Calculated properties

- InGaZnO4 in a low-density amorphous state at 4.75 g/cm³, O atom (neighbours Ga at 1.82 Å (which has 3 O), Zn at 1.94 Å (4 O), In at 2.07 Å (5 O); 2.84 Å from the defect) at an O vacancy (charge 0; the missing O was bonded to 2 In and 1 Ga; nearest metals In at 1.7 Å, Ga at 1.7 Å, In at 1.8 Å, Zn at 3.4 Å and In at 3.8 Å): LAK on r²SCAN geometries (remark: such values missed their lab check; a learned potential made the glass) ¹⁷O QCC (C_Q) 4.24 MHz, electric field gradient asymmetry parameter 0.85
- amorphous In-Zn oxide (In:Zn = 1:1), O atom (bonded to 2 In and 2 Zn; 3.53 Å from the defect) at an O vacancy (charge 0; the missing O was bonded to 1 In and 3 Zn; nearest metals In at 1.5 Å, Zn at 1.7 Å, Zn at 2.4 Å, Zn at 2.4 Å and In at 3.4 Å): HSE06 on r²SCAN geometries (remark: such values missed their lab check; a learned potential made the glass) ¹⁷O QCC (C_Q) 2.57 MHz
- non-crystalline In–Ga–Zn oxide with [In]:[Ga]:[Zn] = 4:1:1, O atom (bonded to 4 In; 3.88 Å from the defect) at an O vacancy holding one H (charge -1; as H on metal; the missing O was bonded to 3 In and 1 Zn; nearest metals Ga at 1.7 Å, In at 1.7 Å, In at 2.5 Å, In at 2.9 Å and Zn at 3.2 Å): r²SCAN (remark: such values missed their lab check; a learned potential made the glass; metals trap two of the electrons, and in HSE06 such forms are almost never as stable as charge +1) ¹⁷O QCC (C_Q) -2.57 MHz, electric field gradient asymmetry parameter 0.57
- non-crystalline In–Ga–Zn oxide with [In]:[Ga]:[Zn] = 3:1:1, O atom (bonded to 3 In and 1 Zn; 2.77 Å from the defect) at an O vacancy holding one H (charge -1; as H on metal; the missing O was bonded to 3 In; nearest metals In at 1.8 Å, In at 2.0 Å, In at 2.5 Å, Zn at 2.6 Å and In at 3.6 Å): LAK on r²SCAN geometries (remark: such values missed their lab check; a learned potential made the glass; metals trap two of the electrons, and in HSE06 such forms are almost never as stable as charge +1) ¹⁷O QCC (C_Q) 2.23 MHz
- a-InZnO (In:Zn = 2:1), O atom (bonded to 2 In and 2 Zn; 3.46 Å from the defect) at interstitial H (charge -1; as a hydroxyl; nearest metals Zn at 2.2 Å, In at 2.6 Å, Zn at 2.9 Å, In at 3.1 Å and In at 3.1 Å): HSE06 on r²SCAN geometries (remark: such values missed their lab check; a learned potential made the glass; the structure isn't a minimum in HSE06; it may ionize in a larger cell; metals trap two of the electrons, and in HSE06 such forms are almost never as stable as charge +1; includes a lasting rearrangement of the glass) ¹⁷O QCC (C_Q) -2.89 MHz
- non-crystalline In–Ga–Zn oxide with [In]:[Ga]:[Zn] = 5:1:6, O atom (bonded to 1 In and 3 Zn; 3.05 Å from the defect) at an O vacancy (charge 0; the missing O was bonded to 1 In, 1 Ga and 2 Zn; nearest metals Ga at 1.7 Å, In at 1.8 Å, Zn at 1.9 Å, Zn at 2.8 Å and Zn at 2.9 Å): r²SCAN (remark: such values missed their lab check; a learned potential made the glass) ¹⁷O QCC (C_Q) 1.49 MHz, electric field gradient asymmetry parameter 0.04
- a-GaZnO (Ga:Zn = 5:1), O atom (bonded to 3 Ga at 1.86 to 1.90 Å) (the 2nd highest in coupling of 3 such), pristine, quenched model 2: LAK on r²SCAN geometries (remark: such values missed their lab check; a learned potential made the glass) ¹⁷O QCC (C_Q) 4.90 MHz
- non-crystalline In–Ga–Zn oxide with [In]:[Ga]:[Zn] = 1:3:2, O atom (bonded to 2 In and 2 Ga at 1.86 to 2.19 Å), pristine, quenched model 2: r²SCAN with semicore states (remark: such values missed their lab check; a learned potential made the glass) ¹⁷O QCC (C_Q) -1.00 MHz
- non-crystalline In–Ga–Zn oxide with [In]:[Ga]:[Zn] = 1:3:6, O atom (bonded to 2 Ga and 1 Zn; 3.32 Å from the defect) at an O vacancy holding two H (charge +2; as one H on metal and a hydroxyl; the missing O was bonded to 1 Ga and 3 Zn; nearest metals Ga at 1.7 Å, Zn at 2.0 Å, Zn at 2.1 Å, Zn at 2.4 Å and Ga at 3.3 Å): HSE06 on r²SCAN geometries (remark: such values missed their lab check; a learned potential made the glass; includes a lasting rearrangement of the glass) ¹⁷O QCC (C_Q) 5.69 MHz
- amorphous In2O3, O atom (bonded to 4 In at 2.10 to 2.51 Å), defect-free, quenched sample 3: HSE06 on r²SCAN geometries (remark: such values missed their lab check; a learned potential made the glass) ¹⁷O QCC (C_Q) 3.36 MHz
- non-crystalline In–Ga–Zn oxide with [In]:[Ga]:[Zn] = 2:3:1, O atom (bonded to 3 In and 1 Zn at 2.08 to 2.19 Å), pristine, quenched model 1: r²SCAN with semicore states (remark: such values missed their lab check; a learned potential made the glass) ¹⁷O QCC (C_Q) 3.15 MHz
- amorphous In-Ga-Zn oxide (In:Ga:Zn = 1:2:1), O atom (bonded to 2 In and 1 Ga; 3.22 Å from the defect) at an O vacancy (charge 0; the missing O was bonded to 3 In; nearest metals In at 1.8 Å, In at 2.0 Å, In at 2.6 Å, Ga at 3.4 Å and Ga at 4.0 Å): r²SCAN (remark: such values missed their lab check; a learned potential made the glass; includes a lasting rearrangement of the glass) ¹⁷O QCC (C_Q) 5.29 MHz, electric field gradient asymmetry parameter 0.28
- a-GaZnO (Ga:Zn = 1:2), O atom (bonded to 1 Ga and 3 Zn; 3.27 Å from the defect) at interstitial H (charge +1; as a hydroxyl; nearest metals Zn at 2.5 Å, Zn at 2.5 Å, Zn at 2.5 Å, Zn at 2.9 Å and Ga at 2.9 Å): r²SCAN (remark: such values missed their lab check; a learned potential made the glass) ¹⁷O QCC (C_Q) -2.34 MHz, electric field gradient asymmetry parameter 0.33
- non-crystalline In–Ga–Zn oxide with [In]:[Ga]:[Zn] = 2:1:3, O atom (bonded to 2 In, 1 Ga and 1 Zn; 3.89 Å from the defect) at interstitial H (charge +1; as a hydroxyl; nearest metals Ga at 2.4 Å, In at 2.6 Å, In at 2.7 Å, In at 2.8 Å and In at 3.1 Å): LAK on r²SCAN geometries (remark: such values missed their lab check; a learned potential made the glass) ¹⁷O QCC (C_Q) -2.66 MHz
- non-crystalline In–Ga–Zn oxide with [In]:[Ga]:[Zn] = 1:1:2, O atom (of a hydroxyl; neighbours Ga at 2.07 Å (which has 5 O), In at 2.21 Å (6 O), In at 2.46 Å (5 O); H at 0.986 Å; 0.99 Å from the defect) at interstitial H (charge -1; as a hydroxyl; nearest metals Ga at 2.5 Å, In at 2.7 Å, Ga at 2.8 Å, In at 3.0 Å and Zn at 3.1 Å): r²SCAN (remark: such values missed their lab check; a learned potential made the glass; the structure isn't a minimum in HSE06; metals trap two of the electrons, and in HSE06 such forms are almost never as stable as charge +1; includes a lasting rearrangement of the glass) ¹⁷O QCC (C_Q) -4.94 MHz, electric field gradient asymmetry parameter 0.48
- a-GaZnO (Ga:Zn = 1:5), O atom (bonded to 1 Ga and 2 Zn; 2.80 Å from the defect) at an O vacancy holding one H (charge +1; as H on metal; the missing O was bonded to 4 Zn; nearest metals Zn at 1.7 Å, Zn at 2.1 Å, Zn at 2.7 Å, Zn at 2.7 Å and Ga at 3.2 Å): LAK on r²SCAN geometries (remark: such values missed their lab check; a learned potential made the glass) ¹⁷O QCC (C_Q) -2.99 MHz